tetragonal SrPtNiGa2 intermetallic (space group P4/nmm, no. 129), neutral Ni monovacancy (V_Ni), 30-atom cell | r2SCAN | average outward movement of the atoms coordinating the defect site -0.069 Å | largest displacement magnitude among host-lattice atoms 0.117 Å
Y2Sc5N7 (space group C2/m) | HSE06 | formation energy from the elements -2.0 eV per atom
Co3Cu (space group P4/mmm), (110) surface, 7.0 Å film | r2SCAN (remark: doubtful: it includes the strain energy of another functional's geometry) | surface energy per unit area 2.2 J/m^2
cubic TaRuPt4 intermetallic (space group F-43m, no. 216) | PBEsol | D(E) averaged from about 0.4 eV below to about 0.4 eV above EF 0.868 states/eV per atom | spin polarisation of the electronic states near the Fermi level -9.99 % | largest local spin magnetic moment μ_spin 1.081 μB
tetragonal Cu5Al2Si (copper aluminum silicide) (space group I4/mmm, no. 139), (100) surface plane, 7.5 Å film | PBEsol (remark: doubtful: the cells may differ in a second way, such as a distortion that only some of them made, so their differences needn't come from the stated change) | surface energy per unit area 1.4 J/m^2
NbVSe4 (space group C2/m) | HSE06+D3(BJ) | largest local spin magnetic moment μ_spin 1.701 μB
Ca3Cu2O4Br2 (space group I4/mmm), sheet, 1 layer | HSE12s | D(E) averaged from about 0.2 eV below to about 0.2 eV above EF 0.109 states/eV per atom
Rb2AcYSe4 (space group P2/m), As substituting for Se (next to 2 Ac, 3 Rb and 1 Y), 1 in 16 | HSE06 | calculated widest DOS gap near the Fermi level EF 1.415 eV | calculated occupied-unoccupied gap 1.067 eV | total spin moment ms of the cell 1 μB | largest local spin magnetic moment μ_spin 0.341 μB
trigonal W3TaSe5Te3 (space group P3m1, no. 156), neutral Se interstitial (Se_i), 48-atom cell | r2SCAN (remark: doubtful: the cells may differ in a second way, such as a distortion that only some of them made, so their differences needn't come from the stated change) | D(E) averaged from about 0.4 eV below to about 0.4 eV above EF 0.348 states/eV per atom
Ba2Pt6SiAs (space group R-3m) | MACE-MPA-0 (machine-learned potential) | Voigt–Reuss–Hill shear modulus 30.99 GPa | Young's modulus E in the Hill approximation 85.18 GPa | single-crystal elastic constant C11 172.6 GPa | single-crystal elastic constant C12 98.04 GPa | single-crystal elastic constant C13 80.45 GPa | single-crystal elastic constant C33 156.9 GPa
MgSnF6 (space group R-3) | DSH | calculated widest DOS gap near the Fermi level EF 12.35 eV | calculated occupied-unoccupied gap 12.35 eV
TiW2NbO8 (space group Cmm2), (100) surface, 10.1 Å film | r²SCAN+SOC | D(E) averaged from about 0.2 eV below to about 0.2 eV above EF 0.359 states/eV per atom